Calculated properties

boron diffusion along the CSL heterointerface of Cu(111) and Ta-terminated TaN(0001) in the WC structure, lattices matched 4:3 by surface cells, in-plane rotation 30°, TaN lattice strained to fit by -0.6% and -0.6% / RPBE (remark: the same calculation in r2SCAN missed its lab check; an idealized interface; may depend on the cell's width) / interstitial B Em ∥ [-101] 0.29 eV / interstitial B Em ∥ [1-21] 0.29 eV
boron diffusion along the Σ9 (114)[1-10] symmetric tilt grain boundary in bcc W / RPBE (remark: the same calculation in r2SCAN missed its lab check) / interstitial B Em ∥ [1-10] 2.04 eV / interstitial B Em ∥ [22-1] 4.10 eV